Computed values

compound & symmetry & method & result \\
\hline
hexagonal HfCuZn intermetallic & P-62m & r²SCAN & ΔH_f -0.25 eV atom⁻¹ \\
tetragonal Ti2MnRh2AuGa2 & P-4m2 & HSE06 & N(E) within ~0.4 eV of E_F 0.275 states/eV per atom \\